Computed values

According to scalar-relativistic CCSD(T), an isolated neutral Sr–Cs atom pair (lowest state found, referenced to the free atoms) (remark: not checked against measurements) has an interatomic potential at 2.8 Å of 2.145 eV, an interatomic potential at 3 Å of 1.569 eV, an interatomic potential at 3.25 Å of 1.042 eV, an interatomic potential at 3.5 Å of 0.612 eV, an interatomic potential at 3.75 Å of 0.313 eV and an interatomic potential at 4 Å of 0.119 eV.
According to HSE06 on r2SCAN geometries, an O atom (bonded to 2 In and 1 Zn; 3.65 Å from the defect) at an O vacancy (charge 0; the missing O was bonded to 1 In, 1 Ga and 1 Zn; nearest metals Zn at 1.7 Å, In at 1.7 Å, Ga at 2.8 Å, In at 3.1 Å and Ga at 3.3 Å) in amorphous InGaZnO4 with a low mass density of 5.24 g cm⁻³ (remark: such values missed their lab check; a learned potential made the glass; the sign means little, as η is near 1) has a NQCC C_Q for ¹⁷O of 4.72 MHz.
At the transition-state theory on RPBE//r2SCAN+rVV10 level, the reaction O-H* + SiHCl3 → O-SiCl3* + H2 (first ligand exchange) on α-cristobalite SiO2(101) surface with 4.9 single silanol groups/nm² (simulation box cross-sectional area: 1.63 nm2) (remark: r2SCAN+rVV10 missed its lab check on barriers) shows a log10 of the reaction rate per free site (s⁻¹) from the gas phase at 1 Torr and 100 °C of -22.2, a log10 of the reaction rate per free site (s⁻¹) from the gas phase at 1 Torr and 200 °C of -17.3, a log10 of the reaction rate per free site (s⁻¹) from the gas phase at 1 Torr and 300 °C of -14.2 and a log10 of the reaction rate per free site (s⁻¹) from the gas phase at 1 Torr and 400 °C of -11.9.
At the DD-r2SCAN level, a Se_{N} center in β-silicon nitride (on N bonded to 3 Si at 1.74 Å on average, magnetization 0 μB per cell at charge +1 and 1 μB per cell at charge 0, not the lowest-energy form at charge 0) (remark: one charge is never the lowest (negative U); from an extrapolated curve; such barriers missed their lab check, and real ones can be far lower) shows a classical thermal barrier for electron capture from the 1D configuration-coordinate model, starting charge state +1 of 0.03 eV, a Marcus activation energy for electron capture by the defect in charge state +1 of 0.00 eV and a Marcus barrier for hole capture in charge state 0 of 1.79 eV.